First-principles data

[TM] SnSTe in R3m, Pb_{Sn} (3-fold site), 1 in 8: density of states within about 0.4 eV of the Fermi level = 0.307 states/eV per atom
[r2SCAN+D3(BJ)] AgCrO3F in C2/m, ultrathin sheet, 2 layers: electron affinity = 6.10 eV
[MACE-MPA-0 (machine-learned potential)] Hf3RhS6 in R-3 (remark: without LO-TO splitting): top optical phonon = 321 cm⁻¹
[HSE06+D3] Bi4SeTe5 in P2/m: calculated band gap = 0.71 eV
[hybrid DFT (HSE06)] A15 V3Sn in Pm-3n: calculated band gap = 0.00 eV [experimental value: band gap 0 eV (A15, a metal, no gap)]
[DFT (PBEsol)] TiGeO4(100) surface in I-4m2, 3.7 Å film: ionization potential = 8.18 eV
[DFT (PBEsol)] ScZnIn(10-10) surface in P-62m, 19.7 Å film: density of states within about 0.2 eV of the Fermi level = 0.764 states/eV per atom
[hybrid DFT (HSE06)] Zr5Sb3As in P6_3/mcm, Pb_{Sb}, 1 in 12: density of states within about 0.4 eV of the Fermi level = 0.437 states/eV per atom
[MACE-MPA-0 (machine-learned potential)] Ni3Au3InSn5 in P3m1, neutral Va_{Ni} (site 1 of 3), 36-atom cell, from the pure elements: defect formation energy = 0.68 eV
[DFT (PBEsol)] BaSrMgTaO6 in F-43m, neutral Va_{O}, 40-atom cell: density of states within about 0.4 eV of the Fermi level = 0.548 states/eV per atom
[hybrid DFT (HSE06)] IrNi2InB in P2/m, Ga substituting for B, 1 in 6: density of states within about 0.4 eV of the Fermi level = 0.285 states/eV per atom
[evGW0@r2SCAN] InAl4Sb5 in Imm2: calculated band gap = 1.48 eV
[DFT (r2SCAN)] TiVO4 in P-1, P_{O} (site 3 of 4), 1 in 24: net spin moment of the cell = 5 μB, largest spin moment on one atom = 0.788 μB
[LDA+SOC] SnGe4 in I41/a: density of states within about 0.4 eV of the Fermi level = 0.053 states/eV per atom
[DFT (PBEsol)] Ca3Pd9B2Ge in P-3, Cd_{Ca} (12-fold site), 1 in 9: substitution energy = 1.06 eV
[HSE12] Ti5CrRh4(110) surface in P4/mmm, 4.2 Å film (remark: doubtful: it includes the strain energy of another functional's geometry): surface energy = 2.20 J/m²